{"compound": "wurtzite GaN", "space_group": "P63mc", "system": "Be on Ga's site next to interstitial Be, charge +1, atom: N with 2 Be at 1.77 to 1.85 Å and 3 Ga at 2.01 to 2.05 Å, 1.8 Å from the defect", "method": "r²SCAN", "N Bader charge q (ground state) [e]": -1.92, "N Bader charge variation ΔQ with respect to the perfect lattice [e]": -0.31}